Mo(110)/w-Al₀.₆₇Sc₀.₃₃N(0001)/Mo(110) capacitor in short circuit, 8 cation planes thick, ordered alloy with zigzag chains of the rarer cation, bcc Mo strained to fit the film, abrupt single-domain model, with 1 N removed and 1 O added for each outermost cation at its top interface, polarized away from the top interface, planes counted from the interface that the polarization points away from; r²SCAN+rVV10 (remark: not checked against measurements); cation ⟨q_Bader⟩ in cation layer 1 2.22 e; cation ⟨q_Bader⟩ in cation layer 2 2.23 e; cation ⟨q_Bader⟩ in cation layer 3 2.22 e; cation ⟨q_Bader⟩ in cation layer 4 2.22 e; cation ⟨q_Bader⟩ in cation layer 5 2.23 e; cation ⟨q_Bader⟩ in cation layer 6 2.23 e
orthorhombic (Pca2_1) Hf₀.₅Zr₀.₅O₂(001) ferroelectric capacitor with Ta-terminated TaN(111) electrodes at zero bias, 8 cation planes thick, ordered alloy, rock-salt TaN strained to fit the film, abrupt single-domain model, polarization counted from cubic fluorite, with 1/2 F added for each outermost cation at its top interface, polarized away from the top interface, planes counted from the interface that the polarization points away from; r²SCAN+rVV10 (remark: not checked against measurements; an electrode reconstructed); cation ⟨q_Bader⟩ in cation layer 1 2.53 e; cation ⟨q_Bader⟩ in cation layer 2 2.67 e; cation ⟨q_Bader⟩ in cation layer 3 2.67 e; cation ⟨q_Bader⟩ in cation layer 4 2.67 e; cation ⟨q_Bader⟩ in cation layer 5 2.67 e; cation ⟨q_Bader⟩ in cation layer 6 2.67 e
short-circuited stack of SrO-terminated SrRuO₃(001) bottom electrode, tetragonal P4mm PbTiO₃ (001) film and Ag(001) top electrode, TiO₂-ended film 17 cation planes thick, cubic perovskite SrRuO₃ and fcc Ag in-plane matched to the film, abrupt single-domain, polarization pointing down, plane numbering increasing along P; r²SCAN+rVV10 (remark: not checked against measurements; the top electrode is strained by up to 5.0%); cation ⟨q_Bader⟩ in cation layer 1 2.24 e; cation ⟨q_Bader⟩ in cation layer 2 1.44 e; cation ⟨q_Bader⟩ in cation layer 3 2.30 e; cation ⟨q_Bader⟩ in cation layer 4 1.43 e; cation ⟨q_Bader⟩ in cation layer 5 2.31 e; cation ⟨q_Bader⟩ in cation layer 6 1.43 e
orthorhombic (Pca2_1) Hf₀.₅Zr₀.₅O₂(001) ferroelectric capacitor with Ti-terminated TiC(111) electrodes at zero bias, 8 cation planes thick, ordered alloy, rock-salt TiC strained to fit the film, abrupt single-domain model, polarization counted from cubic fluorite, polarized from bottom to top, with one O moved from the film's outermost layer into the electrode at the bottom interface, one per 79 Å², neutral cell, planes counted from the interface that the polarization points away from; r²SCAN+rVV10 (remark: not checked against measurements; an electrode reconstructed; the defect may be spread over several sites; the film became distorted at an interface); cation ⟨q_Bader⟩ in cation layer 1 2.24 e; cation ⟨q_Bader⟩ in cation layer 2 2.67 e; cation ⟨q_Bader⟩ in cation layer 3 2.67 e; cation ⟨q_Bader⟩ in cation layer 4 2.67 e; cation ⟨q_Bader⟩ in cation layer 5 2.67 e; cation ⟨q_Bader⟩ in cation layer 6 2.64 e
ferroelectric Pca2_1 HfO₂(001) film sandwiched between Cr(110) electrodes under short-circuit conditions, film of 8 cation planes, bcc Cr strained to match the film, sharp interfaces with a single domain, polarization referenced to cubic fluorite, plane 1 at the interface the polarization points away from; r²SCAN+rVV10 (remark: not checked against measurements; the electrode is strained by up to 5.4%); cation ⟨q_Bader⟩ in cation layer 1 2.41 e; cation ⟨q_Bader⟩ in cation layer 2 2.66 e; cation ⟨q_Bader⟩ in cation layer 3 2.66 e; cation ⟨q_Bader⟩ in cation layer 4 2.66 e; cation ⟨q_Bader⟩ in cation layer 5 2.66 e; cation ⟨q_Bader⟩ in cation layer 6 2.66 e
a shorted capacitor of wurtzite Ga0.67Sc0.33N (0001) between C-ended TaC(111) electrodes, 8 cation planes thick, ordered alloy with zigzag chains of the rarer cation, rock-salt TaC strained to fit the film, abrupt single-domain model, planes counted from the interface that the polarization points away from; r²SCAN+rVV10 (remark: not checked against measurements); cation ⟨q_Bader⟩ in cation layer 1 1.68 e; cation ⟨q_Bader⟩ in cation layer 2 1.69 e; cation ⟨q_Bader⟩ in cation layer 3 1.70 e; cation ⟨q_Bader⟩ in cation layer 4 1.70 e; cation ⟨q_Bader⟩ in cation layer 5 1.70 e; cation ⟨q_Bader⟩ in cation layer 6 1.69 e
orthorhombic (Pca2_1) Hf₀.₅Zr₀.₅O₂(001) ferroelectric capacitor with O-terminated RuO₂(100) electrodes at zero bias, 8 cation planes thick, ordered alloy, rutile RuO2 strained to fit the film, abrupt single-domain model, polarization counted from cubic fluorite, with 1/2 O removed and 1/2 N added for each outermost cation at its top interface, polarized away from the top interface, planes counted from the interface that the polarization points away from; r²SCAN+rVV10 (remark: not checked against measurements; an electrode reconstructed); cation ⟨q_Bader⟩ in cation layer 1 2.63 e; cation ⟨q_Bader⟩ in cation layer 2 2.67 e; cation ⟨q_Bader⟩ in cation layer 3 2.67 e; cation ⟨q_Bader⟩ in cation layer 4 2.67 e; cation ⟨q_Bader⟩ in cation layer 5 2.67 e; cation ⟨q_Bader⟩ in cation layer 6 2.67 e
a shorted capacitor of wurtzite Al0.67Sc0.33N (0001) between Pt(111) electrodes, 8 cation planes thick, ordered alloy with zigzag chains of the rarer cation, fcc Pt strained to fit the film, abrupt single-domain model, with Al in place of the metal of the electrode's first plane at its top interface, polarized toward the top interface, planes counted from the interface that the polarization points away from; r²SCAN+rVV10 (remark: not checked against measurements; an electrode reconstructed); cation ⟨q_Bader⟩ in cation layer 1 2.23 e; cation ⟨q_Bader⟩ in cation layer 2 2.23 e; cation ⟨q_Bader⟩ in cation layer 3 2.23 e; cation ⟨q_Bader⟩ in cation layer 4 2.23 e; cation ⟨q_Bader⟩ in cation layer 5 2.23 e; cation ⟨q_Bader⟩ in cation layer 6 2.23 e
short-circuited RhAl(001)/wz-Zn₀.₆₇Mg₀.₃₃O(0001)/RhAl(001) heterostructure with each electrode terminated by its Al plane, 8 cation planes thick, ordered alloy with zigzag chains of the rarer cation, CsCl-type RhAl strained to fit the film, single domain, planes counted from the interface that the polarization points away from; r²SCAN+rVV10 (remark: not checked against measurements; the electrode is strained by up to 5.8%; an interface reacted); cation ⟨q_Bader⟩ in cation layer 1 1.28 e; cation ⟨q_Bader⟩ in cation layer 2 1.39 e; cation ⟨q_Bader⟩ in cation layer 3 1.40 e; cation ⟨q_Bader⟩ in cation layer 4 1.40 e; cation ⟨q_Bader⟩ in cation layer 5 1.40 e; cation ⟨q_Bader⟩ in cation layer 6 1.40 e
MFM capacitor of o-phase (Pca21) Hf₀.₅Zr₀.₅O₂ (001) with its HfN(001) top and bottom electrodes shorted, 8 cation planes thick, ordered alloy, rock-salt HfN strained to the film, abrupt single-domain model, polarization relative to cubic fluorite, planes numbered from the interface the polarization points away from; r²SCAN+rVV10 (remark: not checked against measurements; the film became distorted at an interface); cation ⟨q_Bader⟩ in cation layer 1 2.59 e; cation ⟨q_Bader⟩ in cation layer 2 2.67 e; cation ⟨q_Bader⟩ in cation layer 3 2.67 e; cation ⟨q_Bader⟩ in cation layer 4 2.67 e; cation ⟨q_Bader⟩ in cation layer 5 2.67 e; cation ⟨q_Bader⟩ in cation layer 6 2.67 e
metal–ferroelectric–metal stack (P4mm KNbO₃ (001) film, VN (001) electrodes, short-circuited), 17 cation planes thick, ending in KO, rock-salt VN strained to fit the film, started as one domain, polarity named as it started, planes counted from the interface that the polarization points away from; r²SCAN+rVV10 (remark: not checked against measurements; the film split into two opposed domains, so its polarization and field are only means); cation ⟨q_Bader⟩ in cation layer 1 0.81 e; cation ⟨q_Bader⟩ in cation layer 2 2.72 e; cation ⟨q_Bader⟩ in cation layer 3 0.83 e; cation ⟨q_Bader⟩ in cation layer 4 2.80 e; cation ⟨q_Bader⟩ in cation layer 5 0.83 e; cation ⟨q_Bader⟩ in cation layer 6 2.82 e
ferroelectric Pca2_1 Hf₀.₅Zr₀.₅O₂(001) film sandwiched between Mo(110) electrodes under short-circuit conditions, film of 8 cation layers, cation-ordered alloy, lattice-matched bcc Mo, sharp interfaces and a single domain, cubic fluorite as the P = 0 reference, upward polarization, one extra H atom between bottom-counted cation planes 2 and 3, areal density (1/79) Å⁻², no net charge in the cell, plane numbering starting at the interface P points away from; r²SCAN+rVV10 (remark: not checked against measurements); cation ⟨q_Bader⟩ in cation layer 1 2.42 e; cation ⟨q_Bader⟩ in cation layer 2 2.66 e; cation ⟨q_Bader⟩ in cation layer 3 2.67 e; cation ⟨q_Bader⟩ in cation layer 4 2.67 e; cation ⟨q_Bader⟩ in cation layer 5 2.67 e; cation ⟨q_Bader⟩ in cation layer 6 2.67 e